compound, system, method, remark, "In 3d chemical shift in binding energy, referenced to the average of all In sites in the defect-free film [eV]"
amorphous oxide with a metal composition of In:Ga:Zn = 2:1:3, "In atom (with a share of the trapped electrons; neighbours O at 2.11, 2.19, 2.26 and 2.57 Å; nearest metal Zn at 2.57 Å; 1.8 Å from the defect) at an O vacancy holding one H (charge -1; as H on metal; the missing O was bonded to 1 In and 2 Zn; nearest metals Zn at 1.2 Å, In at 1.8 Å, Zn at 2.0 Å, Zn at 3.2 Å and Zn at 3.3 Å)", HSE06 ΔSCF on r²SCAN geometries, "not checked against measurements; a learned potential made the glass; it may ionize in a larger cell; metals trap two of the electrons, and in HSE06 such forms are almost never as stable as charge +1; without the cell's charged background, about 0.2 eV higher per unit of positive charge", -0.62